DFT results

rSCAN run on CrB-type NiB, +4.5% shear strain between [100] and [010] finished: calculated E_gap = 0.00 eV [measured: unstrained NiB (Cmcm): band gap = 0 eV (metallic, no gap)]
WC run on CaCuO2 [P4/mmm], +0.75% uniaxial strain along [110] finished: calculated E_gap = 0.00 eV [measured: unstrained CaCuO2 (P4/mmm): band gap = 1.5 eV]